Calculated properties

r²SCAN+rVV10//rev-vdW-DF2 predicts that CH₃CH₂OH* → CH₂CH₂OH* + H* on Ru(0001) precovered with 1.3 cod nm⁻² (1.59 nm² cell, cod: 1,5-cyclooctadiene) (remark: the same calculation in rev-vdW-DF2 missed its lab check on clean surfaces' barriers; any barrier to entering the layer is left out) has a TS energy vs. gas-phase reactant of -0.18 eV.
binary-encounter-Bethe (BEB) theory on G0W0 levels//ωB97X-D3(BJ) predicts that gaseous SnEtCl2 (name: dichloro(ethyl)tin) (remark: not checked against measurements) has a total EI cross section (10 eV) of 0.132 Å², a total EI cross section (12 eV) of 0.650 Å², a total EI cross section (15 eV) of 2.98 Å², a total EI cross section (20 eV) of 7.23 Å², a total EI cross section (30 eV) of 12.8 Å² and a total EI cross section (50 eV) of 16.7 Å².
transition-state theory on HSE06-D3(BJ)//r²SCAN+rVV10 with a CCSD(T) cluster correction gives the etch step (*Si)GeF3 → *SiF + GeF2(g) (GeF2 leaving) on Si(111) surface with each topmost Si atom bonded to one H atom (1.15 nm² surface cell) (remark: r2SCAN+rVV10 missed its lab check on barriers) a log10(k/s⁻¹) for barrier crossing at 25 °C of -9.4, a log10(k/s⁻¹) for barrier crossing at 250 °C of 0.3 and a log10(k/s⁻¹) for barrier crossing at 600 °C of 5.4.
LAK on r²SCAN geometries predicts that an O atom (bonded to 2 In and 2 Zn; 3.35 Å from the defect) at an O vacancy (charge 0; the missing O was bonded to 4 In; nearest metals In at 2.0 Å, In at 2.0 Å, In at 2.5 Å, In at 2.6 Å and In at 3.3 Å) in a-InZnO (In:Zn = 2:1) (remark: such values missed their lab check; a learned potential made the glass; it may ionize in a larger cell; includes a lasting rearrangement of the glass) has an oxygen-17 quadrupolar coupling C_Q of 2.15 MHz.
r2SCAN predicts that wurtzite Al0.75Sc0.25N with Si on 2.08% of the cation sites and C on 2.08% of the anion sites (stress-free, one quasi-random Al35Sc12SiCN47 cell, uniform polarization reversal through the layered hexagonal structure) (remark: not checked against measurements) has a transition-state energy for polarization switching, relative to the initial polar state of 140.8 meV per formula unit, a relative energy of the reversed state (initial state = 0, dopants not redistributed) of 19.3 meV per formula unit and a P_s along c (ΔP/2) of 118.0 μC/cm².
DD-r²SCAN gives interstitial Mo in alpha-Al2O3 [R-3c] (net spin 1 μB at charge +5 and 2 μB at charge +4) (remark: the same atoms are lower as another defect; an unsure charge correction; such barriers missed their lab check, and real ones can be far lower) a hole capture barrier E_b (classical, CCD, initial charge state q = +4) of 0.00 eV and a non-radiative hole-capture barrier by Marcus theory, starting from charge state +4 of 0.00 eV.
ωB97M-V/SMD//B3LYP-D4 predicts that Si–O bond scission in aqueous SiF₃-OSi(OSiH₃)₃, a molecular model of SiO₂, by H2O with the aid of H₃PO₄ (3 extra explicit H2O, [etchant] = 1 M, associative pathway) (remark: this method missed its lab check; a structure keeps a stray imaginary mode) has a Gibbs energy ΔG at 25 °C of the third intermediate (an adduct) referenced to infinitely separated reactants of 28.6 kJ mol⁻¹.
PBE0-D3(BJ)//ωB97X-D3(BJ) predicts that the gas-phase ion-pair formation e⁻ + Co(CO)2(NO)(PMe3) → Co(CO)(NO)(PMe3)⁻ + CO⁺ + e⁻ (remark: not checked against measurements) has a 0 K thermochemical limit for the reaction of 14.72 eV.
binary-encounter-Bethe (BEB) theory on G0W0 levels//ωB97X-D3(BJ) gives gaseous RuH(hfac)(CO)2 (name: dicarbonyl(hexafluoroacetylacetonato)hydridoruthenium) (remark: not checked against measurements) a maximum total electron-impact ionization cross section of 29.6 Å² and an electron energy at the peak of the ionisation cross section of 100 eV.
LAK on r²SCAN geometries predicts that wurtzite CdS (P63mc) with I on 1.39% of the S sites (2.8×10²⁰ cm⁻³) (periodic array of neutral dopants, at the undoped r2SCAN+rVV10 lattice, no spin-orbit coupling) (remark: the same calculation in HSE06 missed its lab check) has a m*_opt ∥ c (undoped host, rigid bands, same n) of 0.300 m_e and a Drude effective mass transverse to the c axis of the dopant-free host with the same number of electrons in rigid bands of 0.325 m_e.
rev-vdW-DF2 on r²SCAN+rVV10 geometries predicts that the reaction Si-O + HCl → Si-Cl + H-O of one molecule with one Si-O bond in borosilicate glass with four B to 15 Si (modelled as Si30B8O72) (at one 1.63 Å bond picked for a low product, with the attacked Si bonded to 4 O, and the leaving O to 1 B and 1 Si at an angle of 137° to the bond) (remark: not checked against measurements; the glass is a bond-switching model) has an initial-state energy (molecule next to the bond) referenced to the free gas and the bare glass of 0.70 eV.
r2SCAN predicts that an O atom (bonded to 1 In and 2 Ga; 3.66 Å from the defect) at interstitial H (charge +1; as a hydroxyl; nearest metals Ga at 2.2 Å, In at 2.6 Å, In at 2.6 Å, In at 2.7 Å and In at 2.7 Å) in a-InGaO (In:Ga = 3:1) (remark: such values missed their lab check; a learned potential made the glass) has an oxygen-17 quadrupolar coupling C_Q of 4.89 MHz and an EFG asymmetry parameter η of 0.58.